clean Ru(0001) surface, reaction [C5H7O2]* + Ru(cymene)(chd) → [C5H7O2]Ru(cymene)* + chd (Ru(cymene)(chd) = (1,3-cyclohexadiene)(p-cymene)ruthenium) at a full inhibitor layer of acetylacetone (enol) (bound by Hacac → C5H7O2* + ½ H2; 2.5 per nm²), less one molecule per cell,, 1.57 nm² slab cell, gas phase at 10 Pa
functional: transition-state theory on r2SCAN+rVV10
remark: not checked against measurements; a spectator ligand has slipped on or left its metal; from a constrained structure, not a true saddle; other bonds change too; the true top may be higher; with estimated vibrations
log10 of the net rate per site in s⁻¹ at 150 °C, for this reaction in the absence of competing ones: -2.3
log10 of the net rate per site in s⁻¹ at 250 °C, for this reaction in the absence of competing ones: -2.4

clean Mo(110) surface, reaction C5H9O* → C4H9* + CO* at a full inhibitor layer of pivalic acid (bound by tBuCOOH → C5H9O* + O* + ½ H2; 2.6 per nm²), 1.54 nm² surface unit cell
functional: transition-state theory on r2SCAN+rVV10
remark: this method missed its lab check on layers' densities and losses; faster ways of decomposing weren't searched; the product can fall back, so it assumes a further step that takes 1 s; the products may lie far above their lowest places; with estimated vibrations
log10 of the net rate per site in s⁻¹ at 150 °C, for this reaction in the absence of competing ones: -18.4
log10 of the net rate per site in s⁻¹ at 250 °C, for this reaction in the absence of competing ones: -14.9
log10 of the net rate per site in s⁻¹ at 350 °C, for this reaction in the absence of competing ones: -12.5
log10 of the net rate per site in s⁻¹ at 450 °C, for this reaction in the absence of competing ones: -10.8

hydroxylated monoclinic ZrO2(-111), with 4.5 bridging OH per nm², reaction MoCl5 → MoCl4* + Cl* at a full inhibitor layer of trimethoxy(propyl)silane (bound by Si(nPr)(OMe)3 + H* → SiC5H13O2* + CH4O; 2.3 per nm²), less one molecule per cell,, 1.33 nm² cell, gas at 10 Pa
functional: transition-state theory on r2SCAN+rVV10
remark: not checked against measurements; from a constrained structure, not a true saddle; in the adsorbed product the ligand only bridges to the surface; no saddle was found; other bonds change too; with estimated vibrations
log10 of the net rate per site in s⁻¹ at 250 °C, for this reaction in the absence of competing ones: 4.1
log10 of the net rate per site in s⁻¹ at 400 °C, for this reaction in the absence of competing ones: 4.1
log10 of the net rate per site in s⁻¹ at 550 °C, for this reaction in the absence of competing ones: 3.9

clean Rh(111) surface, reaction C4H9S* → C4H8 + SH* at a full inhibitor layer of butanethiol (bound by BuSH → C4H9S* + ½ H2; 7.0 per nm²), 0.99 nm² surface unit cell
functional: transition-state theory on r2SCAN+rVV10
remark: this method missed its lab check on layers' densities and losses; a higher saddle may lie on the way; a lower path may exist; r2SCAN+rVV10's magnetism here may be an artefact; the loss may only thin the layer; with estimated vibrations
log10 of the net rate per site in s⁻¹ at 150 °C, for this reaction in the absence of competing ones: -14.5
log10 of the net rate per site in s⁻¹ at 250 °C, for this reaction in the absence of competing ones: -9.3
log10 of the net rate per site in s⁻¹ at 350 °C, for this reaction in the absence of competing ones: -5.8
log10 of the net rate per site in s⁻¹ at 450 °C, for this reaction in the absence of competing ones: -3.2

clean (100) surface of TiN, reaction Ru(chd)(CO)3 → C9H7O3Ru* + H* (by C-H scission, on the surface's metal atoms; Ru(chd)(CO)3 = tricarbonyl(1,3-cyclohexadiene)ruthenium) at a full inhibitor layer of aniline (bound by aniline → C6H6N* + ½ H2; 4.5 per nm²), less one molecule per cell,, 1.78 nm² slab cell, gas phase at 10 Pa
functional: transition-state theory on optB88-vdW//r2SCAN+rVV10
remark: not checked against measurements; assumes that the H is carried off; from a constrained structure, not a true saddle; other bonds change too; with estimated vibrations
log10 of the net rate per site in s⁻¹ at 150 °C, for this reaction in the absence of competing ones: -19.7
log10 of the net rate per site in s⁻¹ at 250 °C, for this reaction in the absence of competing ones: -16.3
log10 of the net rate per site in s⁻¹ at 350 °C, for this reaction in the absence of competing ones: -14.0

β-Si3N4(0001) with 6.0 OH and 6.0 NH per nm², carrying the product of O-H* + Mo(NMe2)4 → O-Mo(NMe2)3* + HNMe2, reaction Mo(NMe2)3* + H2 → MoH(NMe2)2* + HNMe2, 1.50 nm² slab cell, gas phase at 10 Pa
functional: transition-state theory on HSE06-D3(BJ)//r2SCAN+rVV10
remark: not checked against measurements; a bond of the adsorbed molecule is much longer than in the gas; the precursor's own reaction is doubtful; the slab has a lower form
log10 of the net rate per site in s⁻¹ at 150 °C, for this reaction in the absence of competing ones: -11.7
log10 of the net rate per site in s⁻¹ at 250 °C, for this reaction in the absence of competing ones: -9.0
log10 of the net rate per site in s⁻¹ at 350 °C, for this reaction in the absence of competing ones: -7.2
log10 of the net rate per site in s⁻¹ at 450 °C, for this reaction in the absence of competing ones: -5.8

clean W(110) surface, reaction Hf(OtBu)4 → Hf(OtBu)3* + OtBu* (Hf(OtBu)4 = tetrakis(tert-butoxo)hafnium) at a full inhibitor layer of butanethiol (bound by BuSH → C4H9S* + ½ H2; 6.1 per nm²), less one molecule per cell,, 1.48 nm² slab cell, gas phase at 10 Pa
functional: transition-state theory on r2SCAN+rVV10
remark: not checked against measurements; a surface atom is drawn up, over an unknown barrier; from a constrained structure, not a true saddle; the final products' energy is unknown; the reference layer relaxed to a lower form; with estimated vibrations
log10 of the net rate per site in s⁻¹ at 150 °C, for this reaction in the absence of competing ones: -73.1
log10 of the net rate per site in s⁻¹ at 250 °C, for this reaction in the absence of competing ones: -60.5
log10 of the net rate per site in s⁻¹ at 350 °C, for this reaction in the absence of competing ones: -51.9

a-SiO2 with an OH site density of 4.1 sites/nm², reaction [C2H3O2]* + RuCpEt(CO)2 → [C2H3O2]Ru(C5H5)Et(CO)* + CO (RuCpEt(CO)2 = dicarbonyl(cyclopentadienyl)(ethyl)ruthenium) at a full inhibitor layer of acetic acid (bound by AcOH + OH* → C2H3O2* + H2O; 3.4 per nm²), 1.45 nm² slab cell, gas phase at 10 Pa
functional: transition-state theory on r2SCAN+rVV10
remark: not checked against measurements; an unconfirmed saddle; one patch of a glass that a learned potential made; the slab has a lower form; with estimated vibrations
log10 of the net rate per site in s⁻¹ at 150 °C, for this reaction in the absence of competing ones: -22.4
log10 of the net rate per site in s⁻¹ at 250 °C, for this reaction in the absence of competing ones: -18.3
log10 of the net rate per site in s⁻¹ at 350 °C, for this reaction in the absence of competing ones: -15.6

H-terminated Ge(100)-(2×1), one H per surface dimer atom, reaction Ge-H* + Ru(EtCp)2 → Ge-Ru(EtCp)* + EtCpH (Ru(EtCp)2 = bis(ethylcyclopentadienyl)ruthenium), 1.28 nm² slab cell, gas phase at 10 Pa
functional: transition-state theory on optB88-vdW//r2SCAN+rVV10
remark: r2SCAN+rVV10 missed its lab check on sticking probabilities; a lower path may exist; with estimated vibrations
log10 of the net rate per site in s⁻¹ at 150 °C, for this reaction in the absence of competing ones: -14.7
log10 of the net rate per site in s⁻¹ at 250 °C, for this reaction in the absence of competing ones: -11.0
log10 of the net rate per site in s⁻¹ at 350 °C, for this reaction in the absence of competing ones: -8.5
log10 of the net rate per site in s⁻¹ at 450 °C, for this reaction in the absence of competing ones: -6.7

H-terminated Si(100)-(2×1), one H per surface dimer atom, reaction Si-H* + Mo(NtBu)2(NMe2)2 → Si-(Mo(NtBu)2(NMe2)2·H)* (Mo(NtBu)2(NMe2)2 = bis(tert-butylimido)bis(dimethylamido)molybdenum), 2.36 nm² slab cell, gas phase at 10 Pa
functional: transition-state theory on HSE06-D3(BJ)//r2SCAN+rVV10
remark: r2SCAN+rVV10 missed its lab check on sticking probabilities; the product can fall back, so it assumes a further step that takes 1 s; with estimated vibrations
log10 of the net rate per site in s⁻¹ at 150 °C, for this reaction in the absence of competing ones: -6.6
log10 of the net rate per site in s⁻¹ at 250 °C, for this reaction in the absence of competing ones: -6.8
log10 of the net rate per site in s⁻¹ at 350 °C, for this reaction in the absence of competing ones: -8.2
log10 of the net rate per site in s⁻¹ at 450 °C, for this reaction in the absence of competing ones: -9.1

amorphous WO3 with 4.1 OH per nm² (a model of tungsten's native oxide), reaction O-H* + HfCl4 → O-HfCl3* + HCl at a full inhibitor layer of butylphosphonic acid (bound by BuPO3H2 + OH* → PC4H10O3* + H2O; 1.4 per nm²), 1.46 nm² cell, gas at 10 Pa
functional: transition-state theory on ωB97M-V//r2SCAN+rVV10
remark: not checked against measurements; one patch of a glass that a learned potential made; with estimated vibrations
log10 of the net rate per site in s⁻¹ at 150 °C, for this reaction in the absence of competing ones: 3.6
log10 of the net rate per site in s⁻¹ at 250 °C, for this reaction in the absence of competing ones: 3.5
log10 of the net rate per site in s⁻¹ at 350 °C, for this reaction in the absence of competing ones: 3.0

a-Al2O3 with an OH site density of 7.2 sites/nm², reaction O-H* + WOCl4 → O-WOCl3* + HCl at a full inhibitor layer of (dimethylamino)trimethylsilane (bound by SiMe3(NMe2) + H* → SiC3H9* + C2H7N; 2.7 per nm²), less one molecule per cell,, 1.11 nm² slab cell, gas phase at 10 Pa
functional: transition-state theory on ωB97M-V//r2SCAN+rVV10
remark: not checked against measurements; one patch of a glass that a learned potential made; the slab has a lower form; with estimated vibrations
log10 of the net rate per site in s⁻¹ at 250 °C, for this reaction in the absence of competing ones: 4.1
log10 of the net rate per site in s⁻¹ at 400 °C, for this reaction in the absence of competing ones: 4.0
log10 of the net rate per site in s⁻¹ at 550 °C, for this reaction in the absence of competing ones: 3.9

a-HfO2 with an OH site density of 6.7 sites/nm², reaction Hf(OiPr)4 → Hf(OiPr)3* + OiPr* (Hf(OiPr)4 = tetraisopropoxohafnium), 2.39 nm² slab cell, gas phase at 10 Pa
functional: transition-state theory on optB88-vdW//r2SCAN+rVV10
remark: r2SCAN+rVV10 missed its lab check on sticking probabilities; one patch of a glass that a learned potential made; other bonds change too; the product can fall back, so it assumes a further step that takes 1 s; the saddle may be that of another motion; with estimated vibrations
log10 of the net rate per site in s⁻¹ at 150 °C, for this reaction in the absence of competing ones: -7.3
log10 of the net rate per site in s⁻¹ at 250 °C, for this reaction in the absence of competing ones: -6.0
log10 of the net rate per site in s⁻¹ at 350 °C, for this reaction in the absence of competing ones: -5.1
log10 of the net rate per site in s⁻¹ at 450 °C, for this reaction in the absence of competing ones: -4.5

clean Cu(111) surface, reaction Si2Cl6 → Si2Cl5* + Cl* at a full inhibitor layer of aniline (bound by aniline → C6H6N* + ½ H2; 5.4 per nm²), less one molecule per cell,, 1.48 nm² slab cell, gas phase at 10 Pa
functional: transition-state theory on optB88-vdW//r2SCAN+rVV10
remark: not checked against measurements; an unconfirmed saddle; the inhibitors move aside, over an unknown barrier; the product can fall back, so it assumes a further step that takes 1 s; with estimated vibrations
log10 of the net rate per site in s⁻¹ at 250 °C, for this reaction in the absence of competing ones: -23.3
log10 of the net rate per site in s⁻¹ at 400 °C, for this reaction in the absence of competing ones: -20.9
log10 of the net rate per site in s⁻¹ at 550 °C, for this reaction in the absence of competing ones: -19.3

hydroxylated wurtzite ZnO(0001), with 5.6 bridging OH per nm², reaction O-H* + Ru(EtCp)2 → O-Ru(EtCp)* + EtCpH (Ru(EtCp)2 = bis(ethylcyclopentadienyl)ruthenium) at a full inhibitor layer of aniline (bound by aniline + OH* → C6H6N* + H2O; 4.9 per nm²), less one molecule per cell,, 1.44 nm² cell, gas at 10 Pa
functional: transition-state theory on r2SCAN+rVV10
remark: not checked against measurements; from a constrained structure, not a true saddle; the final products' energy is unknown; the polar slab has an unscreened field; with estimated vibrations
log10 of the net rate per site in s⁻¹ at 150 °C, for this reaction in the absence of competing ones: -61.3
log10 of the net rate per site in s⁻¹ at 250 °C, for this reaction in the absence of competing ones: -49.9
log10 of the net rate per site in s⁻¹ at 350 °C, for this reaction in the absence of competing ones: -42.1

Cu2O(100) with a bridging OH density of 5.6 nm⁻², as a model of the native oxide on Cu, reaction O-H* + hexyne → O-(hexyne·H)* (with one of the surface's O pulled off it and onto the C; hexyne = 3-hexyne), 1.43 nm² slab cell, gas phase at 10 Pa
functional: transition-state theory on HSE06-D3(BJ)//r2SCAN+rVV10
remark: r2SCAN+rVV10 missed its lab check on sticking probabilities; a lower path may exist
log10 of the net rate per site in s⁻¹ at 150 °C, for this reaction in the absence of competing ones: -15.2
log10 of the net rate per site in s⁻¹ at 250 °C, for this reaction in the absence of competing ones: -12.5
log10 of the net rate per site in s⁻¹ at 350 °C, for this reaction in the absence of competing ones: -10.7
log10 of the net rate per site in s⁻¹ at 450 °C, for this reaction in the absence of competing ones: -9.4

clean Co(0001) surface, reaction [C4H9S]* + CoCp2 → C5H5* + [C4H9S]Co(C5H5) (CoCp2 = bis(cyclopentadienyl)cobalt) at a full inhibitor layer of butanethiol (bound by BuSH → C4H9S* + ½ H2; 6.1 per nm²), 1.47 nm² slab cell, gas phase at 10 Pa
functional: transition-state theory on rev-vdW-DF2//r2SCAN+rVV10
remark: not checked against measurements; a structure isn't fully relaxed; an inhibitor lifts off the surface, over an unknown barrier; from a constrained structure, not a true saddle; its electronic state is in doubt; the final products' energy is unknown; with estimated vibrations
log10 of the net rate per site in s⁻¹ at 150 °C, for this reaction in the absence of competing ones: -54.4
log10 of the net rate per site in s⁻¹ at 250 °C, for this reaction in the absence of competing ones: -44.2
log10 of the net rate per site in s⁻¹ at 350 °C, for this reaction in the absence of competing ones: -37.3

hydroxylated (0001) surface of hexagonal La2O3 with 10.0 OH groups per nm², reaction HfCl4 → HfCl3* + Cl* at a full inhibitor layer of butanethiol (bound by BuSH + OH* → C4H9S* + H2O; 5.8 per nm²), 1.20 nm² slab cell, gas phase at 10 Pa
functional: transition-state theory on r2SCAN+rVV10
remark: not checked against measurements; an unconfirmed saddle; includes a rearrangement of the surface; other bonds change too; the inhibitors move aside, over an unknown barrier; the product can fall back, so it assumes a further step that takes 1 s; the slab has a lower form; the surface has many forms, and lower ones may exist; with estimated vibrations
log10 of the net rate per site in s⁻¹ at 150 °C, for this reaction in the absence of competing ones: -27.1
log10 of the net rate per site in s⁻¹ at 250 °C, for this reaction in the absence of competing ones: -24.6
log10 of the net rate per site in s⁻¹ at 350 °C, for this reaction in the absence of competing ones: -22.9

a-Ta2O5 with an OH site density of 4.7 sites/nm², reaction MoCl5 → MoCl4* + Cl* at a full inhibitor layer of aniline (bound by aniline + OH* → C6H6N* + H2O; 3.9 per nm²), less one molecule per cell,, 1.27 nm² slab cell, gas phase at 10 Pa
functional: transition-state theory on optB88-vdW//r2SCAN+rVV10
remark: not checked against measurements; a product has no bond to the surface, and might desorb; an unconfirmed saddle; one patch of a glass that a learned potential made; the adsorbed precursor is ionized, so this holds only at about one per cell; the product can fall back, so it assumes a further step that takes 1 s; the slab has a lower form; with estimated vibrations
log10 of the net rate per site in s⁻¹ at 550 °C, for this reaction in the absence of competing ones: -8.3

clean CoSi2(111) surface with Si-Co-Si trilayer termination, reaction MoF6 → MoF5* + F*, 1.10 nm² slab cell, gas phase at 10 Pa
functional: transition-state theory on optB88-vdW//r2SCAN+rVV10
remark: r2SCAN+rVV10 missed its lab check on sticking probabilities; a higher saddle may lie on the way; a lower path may exist; a structure isn't fully relaxed; includes a rearrangement of the surface; other bonds change too; the adsorbed molecule has a nearly broken bond; the product can fall back, so it assumes a further step that takes 1 s; the saddle covers only part of the step; the saddle may be that of another motion
log10 of the net rate per site in s⁻¹ at 150 °C, for this reaction in the absence of competing ones: 4.2
log10 of the net rate per site in s⁻¹ at 250 °C, for this reaction in the absence of competing ones: 4.2
log10 of the net rate per site in s⁻¹ at 350 °C, for this reaction in the absence of competing ones: 4.2
log10 of the net rate per site in s⁻¹ at 450 °C, for this reaction in the absence of competing ones: 3.6

pristine C54-TiSi2(001), reaction C4H12NSi* + H2O → C4H13NSi + OH* at a full inhibitor layer of bis(dimethylamino)dimethylsilane (bound by SiMe2(NMe2)2 → SiC4H12N* + C2H6N*; 1.3 per nm²), 1.57 nm² slab cell, gas phase at 10 Pa
functional: transition-state theory on rev-vdW-DF2//r2SCAN+rVV10
remark: r2SCAN+rVV10 missed its lab check on layers' densities and losses; the slab has a lower form
log10 of the net rate per site in s⁻¹ at 150 °C, for this reaction in the absence of competing ones: 3.6
log10 of the net rate per site in s⁻¹ at 250 °C, for this reaction in the absence of competing ones: 3.2
log10 of the net rate per site in s⁻¹ at 350 °C, for this reaction in the absence of competing ones: 2.9
log10 of the net rate per site in s⁻¹ at 450 °C, for this reaction in the absence of competing ones: 2.7

4H-SiC(0001), with one H on each top Si atom, reaction Si-H* + Hf(NEtMe)4 → Si-Hf(NEtMe)3* + HNEtMe (Hf(NEtMe)4 = tetrakis(ethylmethylamido)hafnium), 1.56 nm² cell, gas at 10 Pa
functional: transition-state theory on r2SCAN+rVV10
remark: this method missed its lab check on sticking probabilities; a lower path may exist; on the hexagonally stacked one of this polytype's two terraces; the saddle may be that of another motion
log10 of the net rate per site in s⁻¹ at 150 °C, for this reaction in the absence of competing ones: -20.0
log10 of the net rate per site in s⁻¹ at 250 °C, for this reaction in the absence of competing ones: -17.1
log10 of the net rate per site in s⁻¹ at 350 °C, for this reaction in the absence of competing ones: -15.1
log10 of the net rate per site in s⁻¹ at 450 °C, for this reaction in the absence of competing ones: -13.7

disordered RuO2 on Ru(0001) with an OH density of 3.8 nm⁻² (ruthenium native-oxide model), reaction [C5H7O2]* + MoCl5 → Cl* + [C5H7O2]MoCl4* at a full inhibitor layer of acetylacetone (enol) (bound by Hacac + OH* → C5H7O2* + H2O; 2.5 per nm²), 1.57 nm² slab cell, gas phase at 10 Pa
functional: transition-state theory on optB88-vdW//r2SCAN+rVV10
remark: not checked against measurements; from a constrained structure, not a true saddle; its electronic state is in doubt; one patch of a glass that a learned potential made; the product can fall back, so it assumes a further step that takes 1 s; the top may be a constrained point on the way into the layer; with estimated vibrations
log10 of the net rate per site in s⁻¹ at 250 °C, for this reaction in the absence of competing ones: -19.8
log10 of the net rate per site in s⁻¹ at 400 °C, for this reaction in the absence of competing ones: -16.9
log10 of the net rate per site in s⁻¹ at 550 °C, for this reaction in the absence of competing ones: -16.4

dimerized (100) face of Si0.5Ge0.5 (2×1 reconstruction, every dimer atom singly H-terminated), reaction Ge-H* + PH2(tBu) → Ge-PH2* + isobutane (PH2(tBu) = (tert-butyl)phosphine), 1.22 nm² slab cell, gas phase at 10 Pa
functional: transition-state theory on optB88-vdW//r2SCAN+rVV10
remark: r2SCAN+rVV10 missed its lab check on sticking probabilities; a lower path may exist; a structure isn't fully relaxed; one random arrangement of the alloy; with estimated vibrations
log10 of the net rate per site in s⁻¹ at 150 °C, for this reaction in the absence of competing ones: -26.7
log10 of the net rate per site in s⁻¹ at 250 °C, for this reaction in the absence of competing ones: -21.6
log10 of the net rate per site in s⁻¹ at 350 °C, for this reaction in the absence of competing ones: -18.1
log10 of the net rate per site in s⁻¹ at 450 °C, for this reaction in the absence of competing ones: -15.6